We ran transition-state theory on r2SCAN+rVV10 on the reaction [C4H9S]* + MoO2Cl2 → Cl* + [C4H9S]MoO2Cl at a full inhibitor layer of butanethiol (bound by BuSH + OH* → C4H9S* + H2O; 3.3 per nm²), less one molecule per cell, on amorphous HfO2 with 6.7 OH per nm² (1.19 nm² cell, gas at 10 Pa) (remark: not checked against measurements; one patch of a glass that a learned potential made; with estimated vibrations) and found that its Arrhenius activation energy of desorption of the gaseous product (400 °C) is 1.08 eV, its log10 of the prefactor of desorption of the gaseous product in s⁻¹ (400 °C) is 19.9 and its log10 of the rate constant of desorption of the gaseous product in s⁻¹ (400 °C) is 11.8.
We ran transition-state theory on optB88-vdW//r2SCAN+rVV10 on the reaction O-H* + Hf(OiPr)4 → O-Hf(OiPr)3* + iPrOH (Hf(OiPr)4 = tetraisopropoxohafnium) at a full inhibitor layer of bis(dimethylamino)dimethylsilane (bound by SiMe2(NMe2)2 + H* → SiC4H12N* + C2H7N; 2.1 per nm²) on amorphous SiO2 with 4.1 OH/nm² (1.45 nm² surface unit cell, gas-phase pressure of 10 Pa) (remark: not checked against measurements; one patch of a glass that a learned potential made; the separated products may be too high; the slab has a lower form; with estimated vibrations) and found that its Arrhenius activation energy of desorption of the gaseous product (250 °C) is 0.55 eV and its log10 of the rate constant of desorption of the gaseous product in s⁻¹ (250 °C) is 12.3.
We ran transition-state theory on HSE06-D3(BJ)//r2SCAN+rVV10 on the reaction O-H* + Hf(MeCp)2Me2 → O-Hf(MeCp)2Me* + CH4 (Hf(MeCp)2Me2 = dimethylbis(methylcyclopentadienyl)hafnium) on β-Si3N4(0001) surface with OH and NH densities of 6.0 and 6.0 nm⁻², respectively (1.50 nm² surface unit cell, gas-phase pressure of 10 Pa) (remark: not checked against measurements; the slab has a lower form) and found that its Arrhenius activation energy of desorption of the gaseous product (250 °C) is 0.06 eV and its log10 of the rate constant of desorption of the gaseous product in s⁻¹ (250 °C) is 12.2.
When the reaction C5H7O2* + H2O → Hacac + OH* at a full inhibitor layer of acetylacetone (enol) (bound by Hacac → C5H7O2* + ½ H2; 3.4 per nm²) on clean TiN (100) facet (1.78 nm² surface unit cell, gas-phase pressure of 10 Pa) is calculated with transition-state theory on rev-vdW-DF2//r2SCAN+rVV10 (remark: r2SCAN+rVV10 missed its lab check on layers' densities and losses), the Arrhenius activation energy of desorption of the gaseous product (250 °C) is 0.72 eV and the log10 of the rate constant of desorption of the gaseous product in s⁻¹ (250 °C) is 12.6.
We ran transition-state theory on optB88-vdW//r2SCAN+rVV10 on the reaction O-H* + SiH2Cl2 → O-SiH2Cl* + HCl on amorphous Al2O3 with 7.2 OH per nm² (1.11 nm² cell, gas at 10 Pa) (remark: not checked against measurements; one patch of a glass that a learned potential made; other bonds change too; the slab has a lower form) and found that its Arrhenius activation energy of desorption of the gaseous product (250 °C) is 0.42 eV and its log10 of the rate constant of desorption of the gaseous product in s⁻¹ (250 °C) is 11.1.
When the reaction [C4H10O3P]H* + Hf(NMe2)4 → [C4H10O3P]Hf(NMe2)3* + HNMe2 (Hf(NMe2)4 = tetrakis(dimethylamido)hafnium) at a full inhibitor layer of butylphosphonic acid (bound by BuPO3H2 + OH* → PC4H10O3* + H2O; 3.4 per nm²), less one molecule per cell, on amorphous TiO2 with 4.1 OH/nm² (1.46 nm² surface unit cell, gas-phase pressure of 10 Pa) is calculated with transition-state theory on r2SCAN+rVV10 (remark: not checked against measurements; an upper limit; one patch of a glass that a learned potential made; the reference layer relaxed to a lower form; with estimated vibrations), the Arrhenius activation energy of desorption of the gaseous product (250 °C) is 0.62 eV, the log10 of the prefactor of desorption of the gaseous product in s⁻¹ (250 °C) is 17.6, the log10 of the rate constant of desorption of the gaseous product in s⁻¹ (250 °C) is 11.6 and the log10 of the reaction probability per collision (250 °C) is 0.0.
We ran transition-state theory on ωB97M-V//r2SCAN+rVV10 on the reaction OH* + BuSH → SBu* + H2O (BuSH = butanethiol) on amorphous Ta2O5 with 4.7 OH per nm² (1.27 nm² cell, gas at 10 Pa) (remark: not checked against measurements; one patch of a glass that a learned potential made; the slab has a lower form) and found that its Arrhenius activation energy of desorption of the gaseous product (250 °C) is 0.66 eV and its log10 of the rate constant of desorption of the gaseous product in s⁻¹ (250 °C) is 9.6.